Simulation summary

Au2NiSn (P4/mmm); HSE (remark: doubtful); ⟨vF⟩ 7.995 10⁵ m/s
L12 TiCo3, -3% biaxial strain in the (110) plane; GGA-PBEsol; ⟨vF⟩ 2.491 10⁵ m/s; spin polarization near the Fermi level -18.90 %; max. atomic spin moment ms 0.237 Bohr magnetons; mean biaxial stress (tension positive) -12.56 GPa
cubic PdCd (Pm-3m); WC (remark: doubtful); ⟨vF⟩ 7.804 10⁵ m/s
tetragonal ErZrCo2 (P4/mmm); GGA-PBEsol; ⟨vF⟩ 1.067 10⁵ m/s; spin polarization near the Fermi level -70.81 %; max. atomic spin moment ms 2.566 Bohr magnetons
CeGa (Cmcm); GGA-PBEsol; ⟨vF⟩ 0.672 10⁵ m/s; spin polarization near the Fermi level 73.09 %; max. atomic spin moment ms 0.592 Bohr magnetons
orthorhombic ordered BaZn0.5Mg0.5 (Imm2), on the lattice of Ba2ZnAl; HSE; ⟨vF⟩ 3.787 10⁵ m/s
MgSc2Fe (P4/mmm), +2% biaxial strain in the (001) plane, other dimensions held; revTPSS (remark: doubtful); ⟨vF⟩ 3.242 10⁵ m/s
Mo2NiCo (P4/mmm), on the lattice of Mo2RhCo; v2-sregTM (remark: doubtful); ⟨vF⟩ 3.893 10⁵ m/s
tetragonal ScPt2Zn (P4/mmm); sX-LDA (remark: doubtful); ⟨vF⟩ 9.754 10⁵ m/s
hexagonal NbAu2 (P6/mmm), -4.5% biaxial strain in the (11-20) plane; r²SCAN (remark: doubtful); ⟨vF⟩ 5.889 10⁵ m/s
tetragonal LiNbPt2 (P4/mmm), -1% biaxial strain in the (001) plane; BEEF-vdW (remark: doubtful); ⟨vF⟩ 5.250 10⁵ m/s; ΔE vs. the undeformed cell 1.660 meV atom⁻¹
rhombohedral Sr2PtAg (R3m); rMS-RPBEl (remark: doubtful); ⟨vF⟩ 4.650 10⁵ m/s